C8H14O4 (P1) by DFT (LDA) → calculated bandgap 4.88 eV
rock-salt HfN (Fm-3m) by DFT-r2SCAN → ΔE_f -1.99 eV per atom; vs lab value: formation enthalpy -371 kJ/mol